We ran r2SCAN on ZrMoN (space group P4/nmm, No. 129) (external pressure of 4 GPa) and found that its density of states within about 0.2 eV of the Fermi level is 0.393 states/eV per atom.
When NbS2 (space group R-3m, No. 166) (biaxially strained by -1.5% in the (0001) plane) is calculated with GFN1-xTB (tight binding), the lowest optical phonon at the zone centre (negative if imaginary) is 170.9 cm⁻¹.
We ran LDA on Cs3YNb2O8 (space group P-3m1, No. 164) and found that its mean electron mass is 0.90 electron masses.
We ran PET-OMat-S+D3(BJ) (machine-learned potential) on 1T-SnSe2 (space group P-3m1) (+4.5% uniaxial strain along [11-20], other dimensions held) and found that its lowest optical phonon at the zone centre (negative if imaginary) is 115.3 cm⁻¹.